At the r²SCAN level, an O atom (bonded to 1 In and 3 Zn; 2.67 Å from the defect) at an O vacancy (charge +2; the missing O was bonded to 3 In and 1 Zn; nearest metals In at 2.4 Å, In at 2.6 Å, Zn at 2.8 Å, In at 3.2 Å and Zn at 3.3 Å) in reduced-density amorphous InGaZnO4 (ρ = 5.24 g cm⁻³) (remark: not checked against measurements; a learned potential made the glass; includes a lasting rearrangement of the glass; without the cell's charged background, about 0.2 eV higher per unit of positive charge; with the core hole its sign may differ) shows an initial-state O 1s core-level binding energy shift relative to the O average in the defect-free film of 0.35 eV and a ΔE_B(O 1s, initial state) with respect to the same site in the defect-free cell of 0.36 eV.